Formula, Space group, System, Method, Result, observed
AgScCs₂Cl₆, I4/mmm, -, LDA, calculated band gap 3.08 eV, -
ordered CoNiGe₀.₅Si₁.₅, Pm, "under uniaxial strain of +2% in the [001] direction, other dimensions fixed", PBE, calculated band gap 0.00 eV, -
ordered SnHf₀.₅Ti₀.₅O₃, Amm2, +2.4% strain applied along the [001] axis, PBEsol, longest distance from O to its first shell of neighbours 2.201 Å; mean transverse strain -0.485 %, -
Zr₂BiKO₆, P4/mmm, -, PBEsol, mean electron mass 0.44 electron masses, -
FeK₂O₃, Cmcm, -, PBEsol, density 2.849 g/cm³; mean distance to the nearest neighbour 2.036 Å; lattice constant a 11.19 Å; lattice constant b 6.679 Å; lattice constant c 5.679 Å; mean distance from the K site to its 4 nearest neighbours 2.747 Å, -
rock-salt SnTe, Fm-3m, -, PBEsol, density 6.615 g/cm³; mean distance to the nearest neighbour 3.139 Å; lattice constant a 6.277 Å; mean distance from the Sn site to its 6 nearest neighbours 3.139 Å, "density 6.445 g/cm³ (β, cubic), a = 6.313 Å (300 K)"
rock-salt PbTe, Fm-3m, -, rev-vdW-DF2, calculated smallest direct gap 0.767 eV, "smallest direct gap 0.32 eV (rocksalt, 300 K)"
NiCoMn₂, P4/mmm, +3.6% [100]/[001] shear strain, LDA, net moment 2.10 μB per atom, -